bixbyite In2O3 [Ia-3], substitutional Mn on the In site, at the In site with 6 O neighbors (average distance 2.19 Å), spin moment 3 μB in the +1 charge state and 4 μB in the 0 charge state, with the +1 charge state in a metastable structure | DD-r²SCAN | mass-weighted displacement ΔQ between the charge states (+1/0): 2.54 amu^½ Å | largest displacement of an atom between the charge states (+1/0): 0.30 Å
rhombohedral perovskite AlLaO3, substitutional N on the O site, net magnetization 2 μB (q = +1), 1 μB (q = 0) | DFT-r2SCAN (remark: one charge is never the lowest (negative U); the spin is unsure) | mass-weighted displacement ΔQ between the charge states (+1/0): 2.33 amu^½ Å | largest displacement of an atom between the charge states (+1/0): 0.11 Å